* heavily selenium-doped GaP (F-43m, 1.5×10²¹ dopant atoms/cm³ on 6.25% of the phosphorus sites), without spin-orbit coupling, periodic arrangement of neutral dopant atoms, undoped bulk r2SCAN cell dimensions: LAK on r2SCAN geometries (remark: the same calculation in HSE06 missed its lab check; the sampled k-points may miss some valleys) optical mass of the pristine host at the same free-electron density with compensating jellium 0.431 m0, unscreened plasma frequency of the undoped host with the same number of electrons in a jellium background 2.22 eV
* aluminum nitride (AlN), tungsten on the aluminum site, charge +2, spin 1/2, about Cs symmetry, nucleus: N with 1 W at 1.96 Å and 3 Al at 1.96 Å, 1.96 Å from the atom with the most spin: HSE principal component of A(¹⁴N) with the smallest absolute value 4.18 MHz, ¹⁴N HFC principal value A_ii (second largest in magnitude) -5.64 MHz, largest-magnitude principal value of the ¹⁴N hyperfine tensor -5.99 MHz, core contribution to A_iso(¹⁴N) -1.86 MHz
* amorphous In-Ga oxide (In:Ga = 1:5), Ga atom (neighbours O at 1.83, 1.83, 1.86 and 1.95 Å; nearest metal Ga at 2.75 Å; 3.12 Å from the defect) at an O vacancy (charge +2; the missing O was bonded to 3 Ga; nearest metals Ga at 2.2 Å, Ga at 2.6 Å, Ga at 2.9 Å, Ga at 3.1 Å and Ga at 3.1 Å): LAK ΔSCF on r2SCAN geometries (remark: not checked against measurements; a learned potential made the glass; without the cell's charged background, about 0.2 eV higher per unit of positive charge) gallium 2p core-level binding energy minus its mean value in the film without defects 1.08 eV
* bare (110)-oriented tantalum surface, surface Ta atom (bonded to 10 Ta, and to Ga of the adsorbate; level with the adsorbate-free surface's top heavy atom; one of 3 alike) beside the adsorbed product of the step GaMe3 → GaMe2* + Me*, 0.81 nm⁻² coverage: r2SCAN on r2SCAN+rVV10 geometries (remark: the product may have lower forms) ground-state partial charge on Ta from Bader analysis -0.05 e, final-state Bader charge of Ta, including the core-hole charge -0.76 e, initial-state Ta 4f7/2 CLS range over like atoms (max − min) 0.17 eV
* gaseous Se(NH2)(OiPr), name: amido(isopropoxo)selenium: G0W0@ωB97X-D3(BJ)//ωB97X-D3(BJ) (remark: not checked against measurements) binding energy of occupied level 15, counted from the highest, with levels of like energy grouped 21.5 eV, binding energy of occupied level 16, counted from the highest, with levels of like energy grouped 22.6 eV, binding energy of occupied level 17, counted from the highest, with levels of like energy grouped 24.7 eV, binding energy of occupied level 18, counted from the highest, with levels of like energy grouped 27.6 eV, binding energy of occupied level 19, counted from the highest, with levels of like energy grouped 30.9 eV
* aqueous-phase reaction of OH⁻ with Si(SiH₃)(OH)₂-SiH₃ (Si cluster model) that breaks the Si-Si bond, 6 additional explicit water molecules, 1 M etchant, associative mechanism: LC-ωPBE-D3(BJ)/SMD//B3LYP-D4 (remark: this method missed its lab check; the change with temperature is unreliable) base-10 logarithm of the per-bond Eyring rate in s⁻¹ at 80 °C and an etchant concentration of 1 mol L⁻¹ 5.0
* Mg atom dissolved interstitially in amorphous TiB₂, starting positions at the largest voids, after relaxation, mean over sites: PBEsol on r2SCAN geometries (remark: the same calculation in r2SCAN missed its lab check; a learned potential made the glass; the glass settled further at some sites; other atoms move most in some hops; single hops understate the barrier to diffusion) lowest hopping barrier (single jump) 4.21 eV
* bixbyite indium sesquioxide (space group Ia3̄), fluorine-zinc pair (F_O–Zn_In), charge +1, spin 1/2, on the In site with 6 O at a mean 2.19 Å, about C1 symmetry, nucleus: In with 6 O at 2.12 to 2.39 Å, 4.78 Å from the atom with the most spin: DD-PBE0 on HSE06 geometries (remark: the isotropic part lacks core polarization) isotropic part of the ¹¹⁵In hyperfine interaction -160 MHz, ¹¹⁵In anisotropic HF coupling A_aniso (A∥ = A_iso + 2A_aniso) 1.99 MHz
* amorphous In-Ga-Zn oxide (In:Ga:Zn = 4:1:1), O atom (neighbours In at 2.08 Å (which has 4 O), In at 2.19 Å (5 O), In at 2.22 Å (5 O); 2.12 Å from the defect) at an O vacancy with one H 4.0 Å away (charge -1; as H on metal; the missing O was bonded to 4 In; the metals nearest to the vacant site are In at 1.7 Å, In at 1.9 Å, In at 2.0 Å, Zn at 3.7 Å and Ga at 3.8 Å): HSE06 ΔSCF on r2SCAN geometries (remark: not checked against measurements; a learned potential made the glass; metals trap two of the electrons, and in HSE06 such forms are almost never as stable as charge +1; without the cell's charged background, about 0.2 eV higher per unit of positive charge) oxygen 1s core-level binding energy minus its mean value in the film without defects -0.84 eV
* amorphous multicomponent oxide with In, Ga and Zn cations in a mole ratio of 1:3:2, O atom (bonded to 2 Ga and 2 Zn; 2.26 Å from the defect) at an O vacancy holding two H (charge 0; as two H on metals; the missing O was bonded to 2 Ga and 2 Zn; nearest metals Zn at 1.9 Å, Ga at 2.0 Å, Ga at 2.1 Å, Zn at 2.4 Å and Zn at 3.4 Å): r²SCAN (remark: such values missed their lab check; a learned potential made the glass) oxygen-17 quadrupolar coupling C_Q 3.58 MHz, asymmetry η_Q of the quadrupole coupling tensor 0.81
* titanium diffusing along a symmetric Σ3 (112)[11̄0] tilt grain boundary in BCC tungsten: GGA-PBEsol (remark: the same calculation in r2SCAN missed its lab check) migration energy of the Ti–vacancy pair on W sites along [11̄0] 1.67 eV, migration energy of the Ti–vacancy pair on W sites along [111̄] 1.58 eV
* zinc(II) selenide (ZnSe), interstitial hydrogen, q = +1, without phonon-carrier scattering: HSE06 (partly with r2SCAN force constants) + T-matrix and Boltzmann transport (remark: the same calculation in r2SCAN missed its lab check on dopants that give free carriers; the defect's scattering is probably a little low; rough, as an atom is too loosely held to be harmonic) defect concentration giving Δκ_L/κ_L,0 = −10% at 300 K 8.8e+18 per cm³, defect concentration giving Δκ_L/κ_L,0 = −50% at 300 K 1.4e+20 per cm³
* rutile SnO₂, clean (110) surface, ordered monolayer of the thiol C11H24S (R-SH → RS* + H*, R = undecyl, H* on a surface anion): rev-vdW-DF2 (remark: this kind of calculation missed its lab check; sensitive to the slab's thickness) grafting density giving the lowest per-molecule energy (of 2.33, 3.11 and 4.66) 2.33 molecules/nm²
* monoclinic hafnium dioxide (space group P2₁/c), aluminum-vacancy pair (Al_Hf–V_O), 3-fold Hf-coordinated O site, mean distance 2.08 Å, total magnetic moment 1 μB for q = +2 and 0 μB for q = +1, metastable configuration for q = +1: HSE (remark: the host also self-traps holes; such energies were too low in their lab check) vertical hole photoionization energy of the defect in charge state +2 2.23 eV
* HZO (HfZrO₄) (space group Pc), magnesium-hydrogen pair (Mg_Hf–Hᵢ), net magnetization 1 μB (q = 0), 0 μB (q = -1), metastable geometry for q = -1: HISS (remark: one charge is never the lowest (negative U); the host also self-traps holes; such values missed their lab check) vertical hole photoionization energy of the defect in charge state 0 3.14 eV
* loss of one Cl atom from adsorbed IrCl(CO)₃ to the Ir(111) surface, leaving Ir(CO)₃* and Cl*, at a silicon precoverage of 7.8 atoms per nm², lateral cell area: 1.03 nm²: harmonic transition-state theory on RPBE//rev-vdW-DF2 (remark: a bond is so stretched that an adsorbate may be little more than its pieces; it may split as it lands; the surface itself rearranges; may be too fast, as any rise to the separated fragments isn't counted) log10(k_1/s⁻¹), forward step, T = 200 °C 12.5, log10(k_1/s⁻¹), forward step, T = 300 °C 12.5, log10(k_1/s⁻¹), forward step, T = 400 °C 12.5